| compound | space group | functional | result |
|---|---|---|---|
| orthorhombic FePt$_2$Co$_2$ | Imm2 | PET-OMat-S (machine-learned potential) | modulus of rigidity (Hill average) 73.79 GPa; E$_{Hill}$ 194.0 GPa; Poisson's ratio (Voigt–Reuss–Hill average) 0.315; polycrystalline longitudinal sound velocity 4.384 km s⁻¹; v$_t$ (polycrystal) 2.280 km s⁻¹; elastic-constant Debye temperature T$_D$ 321.5 K |
| trigonal In$_3$Ir$_2$Co | P$\bar{3}$m1 | PET-OMat-S (machine-learned potential) | modulus of rigidity (Hill average) 35.81 GPa; E$_{Hill}$ 99.58 GPa; C$_{11}$ 228.1 GPa; C$_{12}$ 123.7 GPa; C$_{13}$ 102.6 GPa; C$_{33}$ 251.1 GPa |
| orthorhombic In$_3$B$_2$As$_5$ | Imm2 | PET-OMAD-S (machine-learned potential) | modulus of rigidity (Hill average) 38.56 GPa; E$_{Hill}$ 98.54 GPa; Poisson's ratio (Voigt–Reuss–Hill average) 0.278; empirical Vickers hardness estimate 5.822 GPa; polycrystalline longitudinal sound velocity 4.671 km s⁻¹; v$_t$ (polycrystal) 2.591 km s⁻¹ |
| orthorhombic MoCrTa$_4$ | Amm2 | MACE-MPA-0 (machine-learned potential) | modulus of rigidity (Hill average) 84.82 GPa; E$_{Hill}$ 228.3 GPa; Poisson's ratio (Voigt–Reuss–Hill average) 0.346; polycrystalline longitudinal sound velocity 4.980 km s⁻¹; v$_t$ (polycrystal) 2.419 km s⁻¹; elastic-constant Debye temperature T$_D$ 317.0 K |
| orthorhombic GaLaCaSi | Amm2 | PET-OMat-S (machine-learned potential) | modulus of rigidity (Hill average) 30.38 GPa; E$_{Hill}$ 76.31 GPa; Poisson's ratio (Voigt–Reuss–Hill average) 0.256; polycrystalline longitudinal sound velocity 4.592 km s⁻¹; v$_t$ (polycrystal) 2.630 km s⁻¹; elastic-constant Debye temperature T$_D$ 293.0 K |
| hexagonal In$_3$AgAu$_2$Ca$_3$ | P$\bar{6}$2m | PET-OMAD-S (machine-learned potential) | modulus of rigidity (Hill average) 22.46 GPa; E$_{Hill}$ 59.57 GPa; C$_{11}$ 92.32 GPa; C$_{12}$ 38.67 GPa; C$_{13}$ 50.88 GPa; C$_{33}$ 58.81 GPa |
| rhombohedral Al$_5$Ga$_3$P$_7$As | R3m | MACE-MPA-0 (machine-learned potential) | modulus of rigidity (Hill average) 41.84 GPa; E$_{Hill}$ 108.5 GPa; C$_{11}$ 154.5 GPa; C$_{12}$ 62.51 GPa; C$_{13}$ 50.47 GPa; C$_{33}$ 162.5 GPa |
| trigonal CdIn$_6$Ba$_2$ | P$\bar{3}$m1 | MACE-MPA-0 (machine-learned potential) | modulus of rigidity (Hill average) 15.19 GPa; E$_{Hill}$ 39.06 GPa; C$_{11}$ 47.33 GPa; C$_{12}$ 19.57 GPa; C$_{13}$ 21.65 GPa; C$_{33}$ 54.26 GPa |